Simulation summary

According to r2SCAN+rVV10, C8H20Cl2N2O3Pt (#2) has a mean N Bader volume of 9.3 Å³, a mean H Bader volume of 5.5 Å³, a mean Pt Bader volume of 13.4 Å³, a mean C Bader volume of 8.2 Å³, a mean O Bader volume of 15.4 Å³ and a mean Cl Bader volume of 29.8 Å³.
According to r2SCAN+rVV10, CdSmCsTe3 (#63) has a shear modulus μ of 13.7 GPa, an E of 33.9 GPa, a negative ratio of transverse to axial strain of 0.23, a theoretical density of 5.71 g/cm³, a K of 19.9 GPa and an AU of 1.2. When it is measured, the density is 5.689 g/cm³ (orthorhombic, calculated from X-ray cell).
At the r2SCAN level, AlGa9Sc2 (#123) shows a ρλ along the worst axis of 13.9 ×10⁻¹⁶ Ω m².
At the r2SCAN level, IrYB4 (#139) shows a Fermi-level DOS projected onto Y 4d orbitals (per eV per Y atom) of 0.21, a Fermi-level DOS projected onto Ir 5d orbitals (per eV per Ir atom) of 0.22 and a Fermi-level DOS projected onto B 2p orbitals (per eV per B atom) of 0.084.
According to r2SCAN, Y2NiRhB2N2 (P-4m2) has a formation energy from the elements of -1.3 eV atom⁻¹.
According to r2SCAN, Fe5WTi2B2 (#127) has an EFG Vzz (Ti) of 0.90 ×10²¹ V/m², an EFG asymmetry (Ti) of 0.62, a Ti quadrupolar coupling magnitude of 5.40 MHz, a highest nuclear quadrupole resonance frequency of titanium of 1.11 MHz, an EFG Vzz (W) of -10.6 ×10²¹ V/m² and an EFG asymmetry (W) of 0.00.
According to GW (G₀W₀@HSE06), Y2V2O7 (Fd-3m) has a calculated VBM–CBM gap of 2.2 eV.
According to r2SCAN, Sn3InMg2 (#123) has an EFG Vzz (Mg) of 0.04 ×10²¹ V/m², an EFG Vzz (In) of 3.05 ×10²¹ V/m², an EFG asymmetry (In) of 0.00, an In quadrupolar coupling magnitude of 56.9 MHz and a highest nuclear quadrupole resonance frequency of indium of 9.49 MHz.